Calculated properties

Formula; Functional; Remark; log10 k_fwd (s⁻¹ per site, unit coverages) at 200 °C; log10 k_fwd (s⁻¹ per site, unit coverages) at 300 °C; log10 k_fwd (s⁻¹ per site, unit coverages) at 400 °C; log10 kb (s⁻¹ per site, unit coverages) at 300 °C
the reaction RhCl(CO)2* + AlH3* → AlH3Cl* + Rh(CO)2* on Al/Rh-terminated RhAl(110); harmonic transition-state theory on optB88-vdW//rev-vdW-DF2; "the same calculation in rev-vdW-DF2 missed its lab check on barriers; further bonds break past the saddle"; 6.1; 7.2; 8.0; -1.4